Computed values

With PET-OMat-S (machine-learned potential), we obtain for In4AlN3As2 (Cm, #8) (+1% uniaxial strain parallel to [010]) a mean atomic volume of 19.2 A^3/atom. With LDA, we obtain for TaWN2 (P-6m2, #187) (-3.6% (0001) biaxial strain) a mean density of states in a window of roughly ±0.2 eV centred on EF of 0.354 states/eV per atom, a ⟨vF⟩ of 6.465 10⁵ m/s, a total energy per atom referenced to zero strain of 73.22 meV per atom and an avg. in-plane stress (+ = tension) of -33.43 GPa. With WC, we obtain for Zr4O2SbS (P-6m2) (+0.75% shear strain between [0001] and [1-100]) a mean density of states in a window of roughly ±0.2 eV centred on EF of 0.515 states/eV per atom. With r²SCAN, we obtain for W5As4 (I4/m) a ΔHf of -0.05 eV atom⁻¹.